Simulation summary

Calculations on a Ga atom (bonded to 4 O at 1.82 to 1.90 Å) in amorphous In-Ga-Zn oxide (In:Ga:Zn = 1:4:1) (defect-free, quenched sample 5) with HSE06 on r2SCAN geometries (remark: such values missed their lab check; a learned potential made the glass) yield a NQCC C_Q for Ga-71 of -15.5 MHz. With RPBE + harmonic transition-state theory on rescaled rev-vdW-DF2 geometries and vibrations, we obtain for inward diffusion of F at the Pd(111) surface (the most weakly bound atom of an adsorbed layer of 5.0 F atoms/nm² (3 per cell), with the others left on the surface, from its most stable site on the surface to that 2.15 to 4.3 Å deep) (remark: not checked against measurements; the saddle leads to a state with a displaced host atom) a log₁₀ rate constant (s⁻¹) at 200 °C of -18.6, a log₁₀ rate constant (s⁻¹) at 300 °C of -13.2 and a log₁₀ rate constant (s⁻¹) at 400 °C of -9.4. Calculations on the Ti(OH)$_3$-NHTi(OH)$_3$ + H2O reaction (aq, Ti–N cleavage, cluster model of oxidized Ti nitride surface) (hydrolysis in pure water, 3 additional explicit water molecules) with ωB97M-V/C-PCM//B3LYP-D4 (remark: this method missed its lab check; the change with temperature is unreliable; the metal has fewer neighbors than in many solids, so may react far more easily than its film; the metal may hold too few waters; ωB97M-V's barriers on metals are below measured ones; forms with a further bridge, which can be much lower, were left out) yield a base-10 logarithm of the per-bond Eyring rate (s⁻¹) in neat water at 80 °C of 11.9 and a base-10 logarithm of the per-bond Eyring rate (s⁻¹) in neat water at 160 °C of 12.5. Calculations on a rhodium atom occupying a germanium lattice site in rutile GeO$_2$ (lowest-energy structure taken separately for each charge) with HSE06 (remark: not checked against measurements) yield a charge-state transition level (0/−) referenced to the VBM of 1.93 eV, a dε(0/-1)/dP, referenced to the VBM of 13 meV/GPa and a pressure coefficient of the (0/-1) transition level relative to the conduction band, as depth below the CBM of 40 meV/GPa. Calculations on an O atom (bonded to 1 In and 2 Ga; 3.64 Å from the defect) at an O vacancy with one H 2.5 Å away (charge -1; as H on metal; the missing O was bonded to 2 In, 1 Ga and 1 Zn; the metals nearest to the vacant site are In at 1.8 Å, In at 1.9 Å, In at 2.7 Å, In at 3.3 Å and Ga at 3.6 Å) in amorphous In-Ga-Zn oxide (In:Ga:Zn = 5:1:3) with LAK on r2SCAN geometries (remark: such values missed their lab check; a learned potential made the glass; it may ionize in a larger cell; metals trap two of the electrons, and in HSE06 such forms are almost never as stable as charge +1) yield a ¹⁷O quadrupole coupling constant (C_Q) of 3.46 MHz. Calculations on a niobium atom occupying a vanadium lattice site in hexagonal VN (P-6m2) (chemical-potential range limited by precipitation of the pure elements or by vacancies forming spontaneously, without other compounds as competing phases) with r²SCAN (remark: not checked against measurements) yield a defect formation energy of dissolved Nb, V-rich chemical potentials, bulk Nb reference of 0.67 eV and a defect formation energy of dissolved Nb, N-rich chemical potentials, bulk Nb reference of -2.04 eV. Calculations on a Zn atom (bonded to 4 O at 1.91 to 2.26 Å) in amorphous Ga-Zn oxide (Ga:Zn = 1:2) (defect-free, quenched sample 5) with r²SCAN (remark: such values missed their lab check; a learned potential made the glass) yield a ⁶⁷Zn quadrupole coupling constant (C_Q) of 33.1 MHz and an electric-field-gradient (EFG) asymmetry η of 0.47. Calculations on a Si dangling bond (backed by three O) near the interface of SiO2 on Si0.75Ge0.25(001) strained to Si (3.6 Å into the amorphous SiO2 from interface 2, total charge 0, reaction: Si• + NH3 → Si-NH2 + H) with RPBE (remark: one path at one site in one model; the bonds that change differ from those named; an end point may not be fully relaxed; the products have a lower arrangement; not checked against measurements) yield an E$_a$,rev of 0.02 eV. With HSE06 on r2SCAN geometries, we obtain for a Zn atom (bonded to 4 O; 3.84 Å from the defect) at an O vacancy holding one H (charge -1; as H on metal; the missing O was bonded to 4 In; nearest metals In at 1.9 Å, In at 2.0 Å, In at 2.3 Å, In at 2.9 Å and Zn at 3.7 Å) in amorphous indium zinc oxide with an atomic In:Zn ratio of 5:1 (remark: such values missed their lab check; a learned potential made the glass; it may ionize in a larger cell; metals trap two of the electrons, and in HSE06 such forms are almost never as stable as charge +1) a ⁶⁷Zn quadrupole coupling constant (C_Q) of 24.3 MHz. With r2SCAN with a full core hole, we obtain for an O atom (neighbours Ga at 1.89 Å (which has 5 O), Zn at 2.01 Å (5 O), In at 2.07 Å (6 O), In at 2.15 Å (6 O)) in amorphous In-Ga-Zn-O (In:Ga:Zn = 2:2:1) (quenched sample no. 5, free of defects, convolved with a 1 eV broadening function, energies calibrated on the observed peak of ZnO) (remark: not checked against measurements; a learned potential made the glass) a X-ray absorption cross-section σ at O K-edge peak 1 of 3 of 1.27 Mb, a maximum cross-section σ$_{max}$ of O K-edge absorption peak 2 of 3 of 0.66 Mb and an O K-edge XANES peak cross-section (peak 3 of 3) of 0.70 Mb. Calculations on C_i near the SiO$_2$/4H-SiC(1-100) interface (interface 2, site 6.2 Å inside 4H-SiC, bonding (1C, 2Si) at +2 and 4Si at -2) with HSE06 (remark: one site in one model; this method missed its lab check) yield an E$_t$ − E$_v$ (+2/+1), 4H-SiC of 0.79 eV, a +2/+1 defect level measured down from the conduction-band bottom of 4H-SiC of 2.34 eV, a (+2/+1) charge transition level above the VBM of amorphous SiO$_2$ of 3.28 eV, a separation between the amorphous SiO$_2$ conduction-band edge and the +2/+1 trap level, E$_C$ − E$_t$ of 4.19 eV, an E$_t$ − E$_v$ (+1/0), 4H-SiC of 1.52 eV and a +1/0 defect level measured down from the conduction-band bottom of 4H-SiC of 1.62 eV. With r2SCAN-D4/SMD//B3LYP-D4, we obtain for Si–N bond cleavage in Si(NH$_2$)$_2$(OH)-NHSiH$_3$ (silicon nitride cluster model) via acid hydrolysis with aqueous H$_3$O⁺ (1 additional explicit water molecule(s), etchant 1 mol/L, associative pathway) (remark: this method missed its lab check; with so few waters the separated reactants lie too high, so the etchant seems too reactive) a Gibbs energy of the third reaction intermediate (adduct) minus the summed Gibbs energies of the individual reactants at 25 °C of -70.6 kJ/mol, a TS4 Gibbs energy ΔG referenced to the separate reactants at 25 °C (Si–N bond rupture) of -53.2 kJ/mol and a relative Gibbs energy of the post-reaction complex (25 °C, separated reactants as zero) of -134.2 kJ/mol. With r2SCAN+rVV10, we obtain for the etch step (*Si)2(*SiH)SiH + F2(g) → (*Si)(*SiH)SiHF + *SiF (F2 breaking the Si-Si back bond; doped with As; As in place of a subsurface Si, two bonds from the site) on H-terminated Si(100)-(2×1) (one H per dimer atom) (lateral cell size: 1.18 nm²) (remark: for very heavy doping, and the dopant's effect is uncertain by about 0.1 eV) a d(Si–F), shorter of the two new bonds, product of 1.60 Å and a longer new Si-F bond, product-state length of 1.62 Å. Calculations on an O atom (bonded to 3 In; to 3 In and 1 Zn without the defect; 3.76 Å from the defect) at an O vacancy holding two H (charge +2; as one H on metal and a hydroxyl; the missing O was bonded to 1 In and 3 Zn; nearest metals In at 1.9 Å, Zn at 2.2 Å, Zn at 2.2 Å, Zn at 2.3 Å and In at 3.3 Å) in amorphous indium zinc oxide with an atomic In:Zn ratio of 1:3 with r²SCAN (remark: not checked against measurements; a learned potential made the glass; without the cell's charged background, about 0.2 eV higher per unit of positive charge; with the core hole its sign may differ) yield an O 1s binding energy shift without final-state effects, relative to the O average in the defect-free film of -0.07 eV and an initial-state contribution to the O 1s binding energy shift, referenced to the same atom with no defect present of 0.40 eV. With r²SCAN, we obtain for interstitial platinum in monoclinic B$_4$C (Cm) a QTAIM charge of the Pt atom with the defect in the +2 charge state of -0.52 e, a QTAIM charge of the Pt atom with the defect in the +1 charge state of -0.41 e, a QTAIM charge of the Pt atom with the defect in the 0 charge state of -0.46 e and a QTAIM charge of the Pt atom with the defect in the -2 charge state of -0.72 e. Calculations on one monolayer of Sn$_2$STe in the SnS structure type, oriented with Sn,S above and Sn,Te below (undisplaced configuration, lattice relaxed independently) with PBEsol (remark: not checked against measurements) yield an energy difference ΔE relative to the polar phase of 64.34 meV per 4-atom cell.